Simulation summary

According to PBEsol, a neutral native Ba interstitial in Ga7CuBa2 [P4mm] (30-atom simulation cell) has a D(E) averaged from about 0.4 eV below to about 0.4 eV above E_F of 0.330 states/eV per atom.
At the r2SCAN level, sodium monouranate [Pbam] shows a calculated width of the largest electronic gap close to E_F of 2.142 eV and a calculated highest occupied to lowest unoccupied eigenvalue gap of 2.142 eV.